La3InSe2 [Immm, No. 71]
functional: r²SCAN+rVV10
electron occupation of the 5p subshell per indium atom: 2.2
indium 5p band centre (filled states only, Fermi level at zero): -0.85 eV
electron occupation of the 4p subshell per selenium atom: 4.5
selenium 4p band centre (filled states only, Fermi level at zero): -3.98 eV

Mg12PdCu6 [Im-3, No. 204]
functional: DFT (r2SCAN)
shortest Cu–Cu distance: 2.38 Å
Mg–Cu nearest-neighbor distance: 2.51 Å
Mg–Pd nearest-neighbor distance: 2.90 Å